MgZn5S2Se4 [Cm, monoclinic]; r2SCAN+D3(BJ)-ATM; harmonic average of the effective mass of holes over crystal directions: 0.407 m_e
B5N2P2As [Cm, monoclinic]; rev-vdW-DF2 (remark: doubtful: the gap is so narrow that the bands may be inverted); harmonic average of the effective mass of holes over crystal directions: 0.356 m_e
Ga4TeS3Se2 [Cm, monoclinic]; PBEsol; harmonic average of the effective mass of holes over crystal directions: 0.474 m_e; Voigt–Reuss–Hill shear modulus: 16.39 GPa; aggregate Young's modulus Y (VRH): 40.83 GPa; ω_max(Γ) of the simulation cell: 364.4 cm^-1; Poisson's ratio (Voigt–Reuss–Hill average): 0.245; vL (polycrystal): 3.424 km s⁻¹
Li2SiN2 [I4/mmm, tetragonal], in the unit cell of Li2CN2; AM05 (remark: doubtful); harmonic average of the effective mass of holes over crystal directions: 1.483 m_e
CsHgInF6 [P312]; PBEsol (remark: doubtful); harmonic average of the effective mass of holes over crystal directions: 7.646 m_e
ScSbO4 [P2/c, monoclinic]; PBEsol (remark: doubtful: two programs disagree under PBEsol); harmonic average of the effective mass of holes over crystal directions: 1.933 m_e
MnGa2S2Se2 [P1]; r2SCAN; harmonic average of the effective mass of holes over crystal directions: 0.495 m_e; maximum spin magnetic moment on a single atom: 4.364 μ_B
Ti2SnGeO8 [Cmmm, orthorhombic]; r2SCAN; harmonic average of the effective mass of holes over crystal directions: 1.665 m_e; Voigt–Reuss–Hill shear modulus: 119.8 GPa; aggregate Young's modulus Y (VRH): 306.0 GPa; Poisson's ratio (Voigt–Reuss–Hill average): 0.277; vL (polycrystal): 8.463 km s⁻¹
Ga2Al2In3P7 [Imm2, orthorhombic]; r2SCAN; harmonic average of the effective mass of holes over crystal directions: 0.258 m_e; ω_max(Γ) of the simulation cell: 434.4 cm^-1; energy relative to the composition-weighted average of Ga2Al5P7 and Ga2In5P7 in their Imm2 forms: 1.939 meV/atom
Cu2AlGaCl8 [C2, monoclinic]; optB88-vdW (remark: doubtful: it relaxed to a cell whose proportions differ from the given one's by over 8%); harmonic average of the effective mass of holes over crystal directions: 4.044 m_e
Fr2NaInF6 [Fm-3m]; LDA+SOC; harmonic average of the effective mass of holes over crystal directions: 1.146 m_e; Voigt–Reuss–Hill shear modulus: 22.59 GPa; aggregate Young's modulus Y (VRH): 58.50 GPa; elastic modulus C11: 73.69 GPa; elastic modulus C12: 34.49 GPa
CsK2AgO2 [I4/mmm]; PBEsol+D3; harmonic average of the effective mass of holes over crystal directions: 2.218 m_e
NaIrSe2 [R3m, rhombohedral]; PBEsol; harmonic average of the effective mass of holes over crystal directions: 0.979 m_e; Voigt–Reuss–Hill shear modulus: 22.42 GPa; aggregate Young's modulus Y (VRH): 60.09 GPa; elastic modulus C11: 139.2 GPa; elastic modulus C12: 49.95 GPa
SrZnO2 (strontium zinc oxide) [P3121, trigonal]; PBEsol; harmonic average of the effective mass of holes over crystal directions: 2.769 m_e; Voigt–Reuss–Hill shear modulus: 30.51 GPa; aggregate Young's modulus Y (VRH): 83.14 GPa; elastic modulus C11: 148.5 GPa; elastic modulus C12: 94.52 GPa
Al2GaP3Ge3S3 [P31m, trigonal]; rVV10; harmonic average of the effective mass of holes over crystal directions: 0.362 m_e; Voigt–Reuss–Hill shear modulus: 21.83 GPa; aggregate Young's modulus Y (VRH): 54.44 GPa; ω_max(Γ) of the simulation cell: 409.4 cm^-1; energy relative to the composition-weighted average of AlPGeS and GaPGeS in their P3m1 forms: -4.434 meV/atom; Poisson's ratio (Voigt–Reuss–Hill average): 0.247
RbNa2CuSe2 [I4mm]; PBEsol (remark: doubtful); harmonic average of the effective mass of holes over crystal directions: 1.277 m_e
NaBO2 (sodium metaborate) [I-42d, tetragonal]; PBEsol (remark: doubtful); harmonic average of the effective mass of holes over crystal directions: 1.715 m_e
Cu2Ga2Se3S [C2, monoclinic]; PBEsol; harmonic average of the effective mass of holes over crystal directions: 0.144 m_e; Voigt–Reuss–Hill shear modulus: 32.54 GPa; aggregate Young's modulus Y (VRH): 85.25 GPa; ω_max(Γ) of the simulation cell: 322.2 cm^-1; energy relative to the composition-weighted average of CuGaSe2 and CuGaS2 in their I-42d forms: 3.433 meV/atom; Poisson's ratio (Voigt–Reuss–Hill average): 0.310
Ag2GaBTeSe3 [P1, triclinic]; PBEsol+D3; harmonic average of the effective mass of holes over crystal directions: 0.241 m_e; energy relative to the composition-weighted average of Ag2GaBSe4 and Ag2GaBTe4 in their I-4 forms: 0.195 meV/atom
Hf4SnS6Se4 [P3m1, trigonal]; r2SCAN+D3(BJ)-ATM; harmonic average of the effective mass of holes over crystal directions: 0.344 m_e
Cs2SrZnI2Br4 [I4/mmm, tetragonal]; TASK; harmonic average of the effective mass of holes over crystal directions: 1.374 m_e
SnGe3Se2STe [Pm]; r2SCAN+rVV10; harmonic average of the effective mass of holes over crystal directions: 0.617 m_e; ω_max(Γ) of the simulation cell: 279.4 cm^-1; energy relative to the composition-weighted average of SnGe3Se3Te and SnGe3S3Te in their Pm forms: 3.314 meV/atom
SrAl2C2 [P-3m1, trigonal]; LDA; harmonic average of the effective mass of holes over crystal directions: 0.473 m_e
Cu3Sc3SiSe8 [P-4]; r2SCAN (remark: doubtful); harmonic average of the effective mass of holes over crystal directions: 3.940 m_e
SnGe4Se2Te3 [Cm, monoclinic]; TASK; harmonic average of the effective mass of holes over crystal directions: 0.063 m_e
LaIrH6 [R-3m, rhombohedral]; LDA+SOC; harmonic average of the effective mass of holes over crystal directions: 0.429 m_e
Pt2P3N [P21, monoclinic]; MS-PBEl (remark: doubtful); harmonic average of the effective mass of holes over crystal directions: 0.256 m_e
MgIn2GeN4 [I-42m, tetragonal]; AM05; harmonic average of the effective mass of holes over crystal directions: 0.269 m_e
Lu2IClBr4 [P1]; r2SCAN+D3(BJ) (remark: doubtful); harmonic average of the effective mass of holes over crystal directions: 1.805 m_e
InGaBP3 [Cm, monoclinic]; r2SCAN; harmonic average of the effective mass of holes over crystal directions: 0.239 m_e
SrCa3SiGeO8 [C2]; r2SCAN (remark: doubtful); harmonic average of the effective mass of holes over crystal directions: 1.930 m_e
CaCu2SiO4 [I-42m, tetragonal]; PBEsol+U+D4 (remark: doubtful: it relaxed to a cell whose proportions differ from the given one's by over 8%); harmonic average of the effective mass of holes over crystal directions: 1.708 m_e; Voigt–Reuss–Hill shear modulus: 29.79 GPa; aggregate Young's modulus Y (VRH): 81.94 GPa; elastic modulus C11: 196.2 GPa; elastic modulus C12: 122.8 GPa